Q: What does HSE06 give for a calcium–boron defect pair (CaGa–BGa) in wurtzite gallium nitride (P63mc) (net spin 2 μB at charge +1 and 1 μB at charge 0) (remark: the same atoms are lower as another defect; from an extrapolated curve; such barriers missed their lab check, and real ones can be far lower)?
A: The classical electron-capture energy barrier from the crossing of the configuration-coordinate curves, initial charge +1 is 2.22 eV, the classical thermal barrier for hole capture from the 1D configuration-coordinate model, starting charge state 0 is 0.11 eV and the ΔEb for h⁺ capture (Marcus), initial charge state 0 is 0.12 eV.

Task: estimate the HSE06 result for substitutional cadmium on the gallium site (CdGa) in β-gallium oxide (C2/m) (on the Ga site with 6 O neighbours at a mean 2.00 Å, net spin 1 μB at charge 0 and 0 μB at charge -1) (remark: the host also self-traps holes; from an extrapolated curve; such barriers missed their lab check, and real ones can be far lower).
Answer: classical thermal barrier for hole capture from the 1D configuration-coordinate model, starting charge state -1 0.03 eV

Task: estimate the HSE06 result for a hydrogen–vacancy defect pair (H_i–Vac_Si) in 4H-silicon carbide (on the hexagonal site of Si, net spin 2 μB at charge -1 and 1 μB at charge -2, in a metastable form at charge -2) (remark: the spin is unsure; from an extrapolated curve; such barriers missed their lab check, and real ones can be far lower).
Answer: classical electron-capture energy barrier from the crossing of the configuration-coordinate curves, initial charge -1 0.12 eV

Q: What does HSE06 give for Re on Mg's site in MgO (Fm-3m) (net spin 1 μB at charge +4 and 2 μB at charge +3) (remark: an unsure charge correction; the carrier changes its orbital on the way; such barriers missed their lab check, and real ones can be far lower)?
A: The classical thermal barrier for hole capture from the 1D configuration-coordinate model, starting charge state +3 is 0.14 eV and the ΔEb for h⁺ capture (Marcus), initial charge state +3 is 0.14 eV.

Q: What does HSE06 give for substitutional platinum on the gallium site (PtGa) in zinc-blende gallium phosphide (F-43m) (net spin 0 μB at charge -1 and 1 μB at charge -2) (remark: the spin is unsure; a lower electronic state was found; the carrier changes its orbital on the way; such barriers missed their lab check, and real ones can be far lower)?
A: The classical electron-capture energy barrier from the crossing of the configuration-coordinate curves, initial charge -1 is 0.58 eV and the activation barrier for capture of an electron at charge -1, Marcus model is 0.23 eV.

Q: What does HISS give for substitutional technetium on the aluminum site (TcAl) in α-alumina (R-3c) (net spin 1 μB at charge +3 and 2 μB at charge +2) (remark: such barriers missed their lab check, and real ones can be far lower)?
A: The classical thermal barrier for hole capture from the 1D configuration-coordinate model, starting charge state +2 is 0.11 eV and the ΔEb for h⁺ capture (Marcus), initial charge state +2 is 0.11 eV.

Q: What does DD-r²SCAN give for substitutional antimony on the silicon site (SbSi) in disilicon dinitride oxide (Cmc21) (net spin 1 μB at charge -2 and 0 μB at charge -3, in a metastable form at charge -2) (remark: one charge is never the lowest (negative U); the same atoms are lower as another defect; such barriers missed their lab check, and real ones can be far lower)?
A: The classical electron-capture energy barrier from the crossing of the configuration-coordinate curves, initial charge -2 is 0.05 eV and the activation barrier for capture of an electron at charge -2, Marcus model is 0.04 eV.

Task: estimate the HISS result for a vacancy of Hf in HfZrO4 (Pc) (net spin 0 μB at charge -2 and 1 μB at charge -3, in a metastable form at charge -3) (remark: a lower electronic state was found; one charge is never the lowest (negative U); one vibration describes it poorly; the host also self-traps holes; such barriers missed their lab check, and real ones can be far lower).
Answer: classical thermal barrier for hole capture from the 1D configuration-coordinate model, starting charge state -3 0.53 eV

Q: What does HISS give for a vacancy–phosphorus defect pair (VSi–PGe) in zinc-blende Si0.5Ge0.5 (an ordered alloy, net spin 1 μB at charge 0 and 2 μB at charge -1) (remark: the spin is unsure; the carrier changes its orbital on the way; from an extrapolated curve; such barriers missed their lab check, and real ones can be far lower)?
A: The classical thermal barrier for hole capture from the 1D configuration-coordinate model, starting charge state -1 is 0.33 eV.

Task: estimate the DD-r²SCAN result for an oxygen–platinum defect pair (O_i–Pt_Si) in diamond cubic silicon (net spin 1 μB at charge +1 and 0 μB at charge 0) (remark: from an extrapolated curve; such barriers missed their lab check, and real ones can be far lower).
Answer: classical electron-capture energy barrier from the crossing of the configuration-coordinate curves, initial charge +1 1.35 eV and classical thermal barrier for hole capture from the 1D configuration-coordinate model, starting charge state 0 0.00 eV

Q: What does HISS give for substitutional carbon on the oxygen site (CO) in o-hafnium oxide (Pca21) (on the O site with 4 Hf neighbours at a mean 2.18 Å, net spin 0 μB at charge +6 and 1 μB at charge +5, in a metastable form at charge +6) (remark: it has rearranged away from the named sites; one charge is never the lowest (negative U); an unsure charge correction; a lower structure may be missing; such barriers missed their lab check, and real ones can be far lower)?
A: The classical thermal barrier for hole capture from the 1D configuration-coordinate model, starting charge state +5 is 0.00 eV and the ΔEb for h⁺ capture (Marcus), initial charge state +5 is 0.00 eV.

Task: estimate the HISS result for substitutional silver on the tin site (AgSn) in rutile tin dioxide (net spin 1 μB at charge 0 and 2 μB at charge -1) (remark: from an extrapolated curve; such barriers missed their lab check, and real ones can be far lower).
Answer: classical thermal barrier for hole capture from the 1D configuration-coordinate model, starting charge state -1 0.26 eV